Computed values

Crystal & Symmetry & System & Functional & Remark & Result \\
\hline
Al (001) & Fm-3m, #225 & 6.0 Å film & r²SCAN+D3(BJ) & - & density of states within about 0.2 eV of the Fermi level 0.299 states/eV per atom \\
CuBS2 & I-42d & (110) surface, 7.0 Å film & GGA-PBE & - & electron affinity 3.9 eV \\
PtK$_{2}$C$_{2}$ & P-3m1, #164 & - & r²SCAN+rVV10 & - & formation energy -0.2 eV/atom \\
WRuN & P4/nmm & (100) surface, 4.2 Å film & r²SCAN & - & mean distance to the nearest neighbour 1.996 Å; distance between the film's outermost nuclei 3.169 Å; shortest distance between two atoms 1.898 Å \\
Sr$_{2}$H$_{3}$I & P-3m1, #164 & tellurium-on-iodine substitution, 1 in 4 & RPBE & doubtful & net spin moment of the cell 0.333 μB; largest spin moment on one atom 0.015 μB \\
β-Ge3N4 & P63/m & neutral Cu interstitial, 28-atom cell, N-rich & LDA & doubtful: it includes the strain energy of another functional's geometry & formation energy 3.1 eV \\
Ge3Sn & P-4m2 & neutral Li interstitial, 32-atom cell, Ge-rich & MACE-MPA-0 (machine-learned potential) & - & formation energy -0.3 eV \\
ReSTe & I-4m2, #119 & neutral sulfur on the rhenium site, 24-atom cell & GGA-PBEsol & doubtful & net spin moment of the cell 0.428 μB; largest spin moment on one atom 0.111 μB \\